AlScGe2O7 in C2 / DFT-PBEsol / lowest zone-center optical phonon frequency (negative if imaginary) 28.63 cm⁻¹ / mean clamped-ion dielectric constant 3.773 / static refractive index n(0) averaged over directions 1.942